Calculated properties

low-density a-InGaZnO₄ model with ρ = 5.24 g·cm⁻³, O atom (neighbours Ga at 1.79 Å (which has 4 O), Ga at 1.82 Å (3 O), Zn at 1.96 Å (4 O); 2.84 Å from the defect) at an O vacancy (charge +1; the missing O was bonded to 1 Ga and 2 Zn; nearest metals Ga at 1.9 Å, Zn at 2.3 Å, Zn at 2.3 Å, Zn at 3.1 Å and In at 3.7 Å) by r2SCAN meta-GGA (remark: not checked against measurements; a learned potential made the glass; this form is never the stable one in HSE06) -> isotropic ¹⁷O hyperfine coupling -67.0 MHz, principal ¹⁷O hyperfine value (smallest in size) -56.6 MHz, principal ¹⁷O hyperfine value (middle in size) -57.0 MHz, principal ¹⁷O hyperfine value (largest in size) -87.4 MHz
single Sb atom on freestanding monolayer 1H-MoS₂ with one Mo and three adjacent S atoms removed from the upper face, in its adsorbed configuration, reached from the upper face by r2SCAN+rVV10 -> Bader charge of Sb 0.35 e, Hirshfeld moment of Sb 0.04 μB, net spin moment 1 μB, shortest Sb-Mo distance 2.76 Å
(100)-(2×1) Si₀.₅Ge₀.₅ with one Cl on each dimer atom, etch step (*Si)2GeCl2 + Cl2(g) → (*Si)GeCl3 + *SiCl (Cl2 breaking the Ge-Si back bond; once the site has reacted with 1 Cl2), Ge site with initial d(Ge–Cl) = 2.14, 2.24 Å and d(Ge–Si) = 2.37, 2.46 Å, 1.22 nm² supercell by transition-state theory on RPBE//r2SCAN+rVV10 (remark: r2SCAN+rVV10 missed its lab check on barriers; a lower path may exist; includes the strain of a crowded layer; one random arrangement of the alloy) -> log10 of the rate of crossing the barrier in s⁻¹ (from the gas at 1 Torr, per free site, 25 °C) -19.5, log10 of the rate of crossing the barrier in s⁻¹ (from the gas at 1 Torr, per free site, 250 °C) -10.2, log10 of the rate of crossing the barrier in s⁻¹ (from the gas at 1 Torr, per free site, 600 °C) -5.1
gaseous WCl3 by r2SCAN-D4//PBE0-D3(BJ) -> energy of the broken-symmetry doublet relative to the quartet 40.6 kJ/mol
SiOCH, modeled as methylated amorphous SiO₂ with 2.8 Si-CH₃ and 1.4 OH per nm², reaction O-H* + SiMe3Cl → O-SiMe3* + HCl (SiMe3Cl = chlorotrimethylsilane), 1.45 nm² supercell, gas pressure 10 Pa by transition-state theory on optB88-vdW//r2SCAN+rVV10 (remark: r2SCAN+rVV10 missed its lab check on sticking probabilities; one patch of a glass that a learned potential made; the slab may have a lower form) -> log10 of the net rate per site in s⁻¹, ignoring competing reactions (150 °C) -8.0, log10 of the net rate per site in s⁻¹, ignoring competing reactions (250 °C) -6.6, log10 of the net rate per site in s⁻¹, ignoring competing reactions (350 °C) -5.6, log10 of the net rate per site in s⁻¹, ignoring competing reactions (450 °C) -4.9
P42/nmc tetragonal ZrO₂ containing 6.25% germanium on the metal sites, in-plane lattice fixed to the polar phase's (111) plane at -1% biaxial strain, most stable orientation of this phase, one Zr₃₀Ge₂O₆₄ special quasirandom structure by r2SCAN+rVV10 (remark: this method missed its lab check; functionals disagree widely) -> mean static permittivity (at fixed strain) 46.5, static permittivity normal to the film (at fixed strain, with its fourfold axis at about 55° to the film's normal) 58.4, lowest principal static permittivity (at fixed strain) 18.8, middle principal static permittivity (at fixed strain) 42.1, highest principal static permittivity (at fixed strain) 78.8
F₂ adsorbed on hydroxylated α-Al₂O₃(0001) with 15.3 × 10¹⁴ bridging OH per cm², coverage 0.73 per nm², reacted: split into F (on O) and HF (with H from the surface, unbound), 1 F-F bond opened by r2SCAN+rVV10 -> shortest bond from adsorbate F to surface O 1.45 Å, shortest bond from adsorbate F to surface H 1.01 Å, shortest hydrogen bond (F-H···O, from the adsorbate's H to the acceptor) 1.40 Å
aqueous cleavage of the Si-H bond of Si(AsH2)(SiH3)(OH)-H (a cluster model of silicon with arsenic) by HF2⁻, 3 extra explicit H2O, [etchant] = 1 M, associative pathway by LC-ωPBE-D3(BJ)/SMD//B3LYP-D4 (remark: this method missed its lab check) -> Gibbs energy barrier at 25 °C (largest rise from the reactants or any minimum reached first) 64.6 kJ/mol, log10 of the Eyring rate per bond in s⁻¹ (25 °C, 1 mol/L of etchant) 1.5
tetragonal RhGa₃ (P4₂/mnm, tetragonal), r2SCAN-relaxed structure by LAK -> ballistic conductance per area (across the (001) plane) 0.145 ×10¹⁵ S/m², ballistic conductance per area (across the (100) plane) 0.0979 ×10¹⁵ S/m², ballistic conductance per area (across the (110) plane) 0.0979 ×10¹⁵ S/m², ballistic conductance per area (across the (101) plane) 0.123 ×10¹⁵ S/m², ballistic conductance per area (across the (111) plane) 0.118 ×10¹⁵ S/m²
elementary step SiHF₃* → SiHF₂* + F* at the Ni/Si-terminated (111) surface of NiSi by RPBE//rev-vdW-DF2 (remark: not checked against measurements) -> reaction energy (each species adsorbed separately) -0.77 eV
the gas-phase ion-pair formation e⁻ + GeCl2(NEtMe) → GeCl(NEtMe)⁺ + Cl⁻ + e⁻ by ωB97M-V//ωB97X-D3(BJ) (remark: not checked against measurements) -> thermochemical threshold energy at 0 K 6.61 eV
the reaction MoO2Cl2* + Al* → MoO2Cl* + AlCl* on Mo(110) by harmonic transition-state theory on r2SCAN+rVV10//rev-vdW-DF2 (remark: the same calculation in rev-vdW-DF2 missed its lab check on barriers; the barrier may be too low, as DFT didn't follow the whole path) -> log10 of the forward rate constant in s⁻¹ (200 °C, per site at unit coverages) 3.2, log10 of the forward rate constant in s⁻¹ (300 °C, per site at unit coverages) 4.8, log10 of the forward rate constant in s⁻¹ (400 °C, per site at unit coverages) 6.0, log10 of the backward rate constant in s⁻¹ (300 °C, per site at unit coverages) 3.4
4-layer stack of InSe in AbbA BaaB AbbA BaaB stacking, site order: bottom to top, uppercase = anion by DFT-LDA (remark: not checked against measurements) -> spacing between the facing atomic planes of layers 1 and 2 (from the bottom) 2.955 Å, spacing between the facing atomic planes of layers 2 and 3 (from the bottom) 2.956 Å, spacing between the facing atomic planes of layers 3 and 4 (from the bottom) 2.955 Å
Cl dopant at the O site of amorphous In-Ga-O with cation ratio In:Ga = 1:1, where the host O had one 1.83 Å bond to Ga and two bonds to In of 2.09 and 2.10 Å by HSE06 (relaxed in HSE06) (remark: a learned potential made the glass; not checked against measurements; one site in one model; the ion has left its site, so it's more like an interstitial near a neutral vacancy) -> transition level below conduction band (+1/-1) -0.36 eV
8-layer WS₂ with AbA BcB CaC AbA BcB CaC AbA BcB stacking, site order: bottom to top, uppercase = anion by DFT-LDA (remark: not checked against measurements) -> spacing between the facing atomic planes of layers 1 and 2 (from the bottom) 2.937 Å, spacing between the facing atomic planes of layers 2 and 3 (from the bottom) 2.939 Å, spacing between the facing atomic planes of layers 3 and 4 (from the bottom) 2.938 Å, spacing between the facing atomic planes of layers 4 and 5 (from the bottom) 2.937 Å, spacing between the facing atomic planes of layers 5 and 6 (from the bottom) 2.938 Å, spacing between the facing atomic planes of layers 6 and 7 (from the bottom) 2.939 Å
BN (F-43m), C on N's site, charge -1, no free-carrier scattering, 1e20 defects/cm³ by HSE06 (partly with r2SCAN force constants) + T-matrix and Boltzmann transport (remark: the same calculation in r2SCAN missed its lab check on dopants that give free carriers; the defect's scattering is probably a little low) -> lattice thermal conductivity at 300 K (free paths limited by boundaries to 20 nm) 68.7 W/(m K), lattice thermal conductivity at 300 K (free paths limited by boundaries to 100 nm) 222 W/(m K), lattice thermal conductivity at 300 K (free paths limited by boundaries to 1000 nm) 567 W/(m K)
monoclinic hafnia (P2₁/c, monoclinic), Ni_Hf center, total spin moment of 2 μB in the 0 charge state and 1 μB in the -1 charge state by r2SCAN meta-GGA (remark: the spin is unsure; such values missed their lab check) -> effective phonon energy (charge 0, along the 0/-1 configuration coordinate) 24 meV, relaxation energy (charge -1, from the geometry of charge 0) 1.07 eV, Huang Rhys factor (charge -1, from the geometry of charge 0) 30, effective phonon energy (charge -1, along the 0/-1 configuration coordinate) 30 meV, emission width at 0 K (electron capture at charge 0) 0.50 eV
amorphous mixed oxide of indium, gallium and zinc in the atomic proportions 5:1:3, O atom (bonded to 2 In and 2 Zn; 3.29 Å from the defect) at an O vacancy (charge 0; the missing O was bonded to 1 Ga and 2 Zn; nearest metals Ga at 1.6 Å, Zn at 1.7 Å, Zn at 1.8 Å, In at 3.0 Å and Ga at 3.4 Å) by r2SCAN meta-GGA (remark: not checked against measurements; a learned potential made the glass; with the core hole its sign may differ) -> initial-state O 1s binding-energy shift (relative to its element's mean in the defect-free film) -0.05 eV, initial-state O 1s binding-energy shift (relative to the same atom without the defect) -0.05 eV
bare Ru(0001) surface, ordered monolayer of the phosphonic acid C4H11O3P (R-PO(OH)2 → RPO3H* + ½ H2, R = butyl), packing density 3.17 molecules/nm², 1 per supercell by BEEF-vdW on rev-vdW-DF2 geometries (remark: this kind of calculation missed its lab check; such changes were mostly too negative) -> change in work function on coating -1.97 eV
the gas-phase dissociative electron attachment e⁻ + BuPO3H2 → CH3CH2CH2CH2PO2OH + H⁻, parent molecule: butylphosphonic acid by PBE0-D3(BJ)//ωB97X-D3(BJ) (remark: not checked against measurements) -> thermochemical threshold energy at 0 K 4.01 eV
rutile TiO2 with 1 Be for Ti and 1 interstitial Be in 8 formula units, lowest arrangement found, stress-free, space group P1, the ideal rutile cell's axes a ≤ b, single domain at 0 K and fixed strain by DFT-LDA (remark: the same calculation in r2SCAN+rVV10 missed its lab check; the rutile cell is partly reconstructed; a very soft mode makes the permittivity uncertain along one axis; the cell is polar, so this may be a frozen ferroelectric's response; undoped rutile TiO2 comes out much too soft) -> lowest principal static permittivity 61.2, middle principal static permittivity 74.8, highest principal static permittivity 351
polar orthorhombic (Pca21) Hf0.5Zr0.5O2 with Si on 6.25% of the cation sites, (001) film at -3% biaxial strain, one quasi-random Hf15Zr15Si2O64 cell, uniform polarization reversal through the tetragonal structure by DFT-LDA (remark: not checked against measurements) -> switching barrier 78.0 meV per formula unit, energy of the reversed state relative to the start, with the dopants left in place 18.8 meV per formula unit, spontaneous polarization (half the charge switched along c) 58.7 μC/cm²
fluorine interstitial in an amorphous HfO₂ capacitor stack with Pt(111) electrodes, 1.9 Å from the terminating plane of the electrode at interface 1, density per area 9.9×10¹³ cm⁻² by LAK (remark: one site in one model; only metastable here; run without spin; not checked against measurements) -> formation energy at the electrode's Fermi level (against F2 molecules) -2.62 eV
the gas-phase dissociation MoCl2(OH) → MoCl2 + OH by B2GP-PLYP-D3(BJ)//ωB97X-D3(BJ) (remark: not checked against measurements) -> bond dissociation energy at 0 K 4.32 eV